crystal & space group & theory & result & measured \\
\hline
CrB-type VB & - & DFT (r2SCAN) & crystal density 5.72 g/cm^3; energy relative to competing phases -56 meV per atom; cohesive energy E_c 6.35 eV per atom; DOS at the Fermi level 0.28 per eV per atom & density = 5.6 g/cm³ (orthorhombic, theoretical density) \\
α-Co2P2O7 & - & r2SCAN+U & crystal density 3.98 g/cm^3; energy relative to competing phases -14 meV per atom & - \\
Ruddlesden-Popper Sr3Cr2O7 & - & DFT (r2SCAN) & crystal density 5.46 g/cm^3; energy relative to competing phases 8 meV per atom; cohesive energy E_c 5.43 eV per atom; DOS at the Fermi level 0.39 per eV per atom & - \\
rutile-type SiO2 & - & DFT (r2SCAN) & crystal density 4.27 g/cm^3; energy relative to competing phases 143 meV per atom; cohesive energy E_c 6.33 eV per atom & density = 4.28 g/cm³ (stishovite, ambient conditions), cohesive energy = 1809.7 kJ/mol (stishovite, 298 K, enthalpy of atomisation from thermochemical data) \\
zircon-type PrCrO4 & - & r2SCAN+U & crystal density 4.84 g/cm^3 & - \\
Y2BC2 & I4/mmm, No. 139 & DFT (r2SCAN) & crystal density 4.88 g/cm^3; energy relative to competing phases 1 meV per atom; cohesive energy E_c 6.53 eV per atom; DOS at the Fermi level 0.46 per eV per atom & - \\
face-centered cubic Pb & - & DFT (r2SCAN) & crystal density 11.03 g/cm^3; energy relative to competing phases -1 meV per atom; cohesive energy E_c 2.82 eV per atom; DOS at the Fermi level 0.49 per eV per atom & density = 11.4 g/cm³ (fcc, 298 K), cohesive energy = 2.03 eV per atom (fcc) \\
wurtz-stannite Cu2MgSiS4 & - & DFT (r2SCAN) & crystal density 3.44 g/cm^3; energy relative to competing phases 1 meV per atom; cohesive energy E_c 4.09 eV per atom & density = 3.392 g/cm³ (orthorhombic, from X-ray cell) \\
half-Heusler ZrCoBi & - & r2SCAN+rVV10 & crystal density 10.19 g/cm^3; energy relative to competing phases -93 meV per atom; cohesive energy E_c 4.94 eV per atom & - \\
CuMgP2O7 & P-1 & r2SCAN+U & crystal density 3.69 g/cm^3; energy relative to competing phases -12 meV per atom & - \\
β-ZnB4O7 & - & DFT (r2SCAN) & crystal density 4.05 g/cm^3; energy relative to competing phases 22 meV per atom; cohesive energy E_c 6.26 eV per atom & - \\
chromium zirconium nitride (CrZrN2) & Pnma, No. 62 & DFT (r2SCAN) & crystal density 6.81 g/cm^3; energy relative to competing phases 24 meV per atom; cohesive energy E_c 6.07 eV per atom; DOS at the Fermi level 0.05 per eV per atom & - \\
SnGe3Te4 & Pm-3m & r2SCAN+rVV10 & crystal density 6.36 g/cm^3; energy relative to competing phases 61 meV per atom; cohesive energy E_c 3.27 eV per atom; DOS at the Fermi level 0.03 per eV per atom & - \\
cesium barium bromide (CsBaBr3) & R3c, No. 161 & r2SCAN+rVV10 & crystal density 3.73 g/cm^3; energy relative to competing phases 85 meV per atom; cohesive energy E_c 3.77 eV per atom & CsBaBr3 (phase not stated): density = 3.8 g/cm³ (single crystal, Eu-doped) \\
Sc-Rh-Au compound Sc2Rh3Au3 & Pmmm, No. 47 & DFT (r2SCAN) & crystal density 12.72 g/cm^3; energy relative to competing phases 0 meV per atom; DOS at the Fermi level 0.79 per eV per atom & - \\
Cu2BeGeSe4 & I-4, No. 82 & DFT (r2SCAN) & crystal density 5.38 g/cm^3; energy relative to competing phases 8 meV per atom; cohesive energy E_c 3.65 eV per atom & - \\
lithium calcium nickel hydride (LiCaNiH6) & F-43m, No. 216 & DFT (r2SCAN) & crystal density 2.42 g/cm^3; energy relative to competing phases 25 meV per atom; cohesive energy E_c 2.86 eV per atom; DOS at the Fermi level 0.16 per eV per atom & - \\
ilmenite ZnSnO3 & - & DFT (r2SCAN) & crystal density 6.76 g/cm^3; energy relative to competing phases 55 meV per atom; cohesive energy E_c 4.37 eV per atom & - \\
Sr-Ni-Ga compound Sr2NiGa & R3m, No. 160 & r2SCAN+rVV10 & crystal density 4.02 g/cm^3; energy relative to competing phases 28 meV per atom; cohesive energy E_c 3.23 eV per atom; DOS at the Fermi level 0.88 per eV per atom & - \\
LiBeAsO4 & R3, No. 146 & DFT (r2SCAN) & crystal density 3.46 g/cm^3; energy relative to competing phases -40 meV per atom; cohesive energy E_c 4.93 eV per atom & - \\
hafnium telluride (HfTe) & P4/nmm, No. 129 & optB86b-vdW & crystal density 10.48 g/cm^3; energy relative to competing phases 3 meV per atom; DOS at the Fermi level 0.62 per eV per atom & - \\
vanadium manganese nickel arsenide (VMn2NiAs2) & Pmc2_1, No. 26 & DFT (r2SCAN) & crystal density 7.17 g/cm^3; energy relative to competing phases 56 meV per atom; cohesive energy E_c 4.01 eV per atom; DOS at the Fermi level 0.19 per eV per atom & - \\
orthoferrite SmFeO3 & Pnma, No. 62 & r2SCAN+rVV10 & crystal density 7.32 g/cm^3; energy relative to competing phases -30 meV per atom & density = 7.257 g/cm³ (perovskite, from unit-cell volume) \\
Li-Y-Co compound LiY12Co6 & Im-3, No. 204 & DFT (r2SCAN) & crystal density 5.06 g/cm^3; energy relative to competing phases 37 meV per atom; cohesive energy E_c 4.21 eV per atom; DOS at the Fermi level 0.94 per eV per atom & - \\